DFT results

| Compound | Space group | Case | Functional | Remark | Result |
|---|---|---|---|---|---|
| HfTiCrN$_{3}$ | I4mm | - | RPBE | - | magnetization M 0.35 μ_B/atom |
| GaYN$_{2}$ | P$\bar{4}$m2 | - | PBE | - | static relative permittivity 14.0 |
| FeTeO$_{4}$ | Cmmm | - | PBEsol | not the ground state | density ρ 5.979 g/cm3; average nearest-neighbor distance ⟨d$_{NN}$⟩ 1.996 Å; lattice parameter a 6.496 Å; b lattice parameter 6.683 Å; cell length c 3.166 Å; mean bond length between the Te site and its 2 nearest neighbours 1.971 Å |
| IrMoSiGe | Pmm2 | 9 GPa | LAK | - | average DOS within approximately ±0.4 eV of the Fermi level 0.468 states/eV per atom |